Within r²SCAN with HSE06 band edges + a hydrogenic model with r²SCAN's band mass, La on Zn's site in ZnInGaO4 (space group R3m) (remark: less sure for a partly filled d or f shell; the host's gap may be too narrow; this method missed its lab check) is found to have a (1+/0) thermodynamic transition level above the valence band edge of 3.00 eV and a (1+/0) thermodynamic transition level below the conduction band edge of 0.03 eV.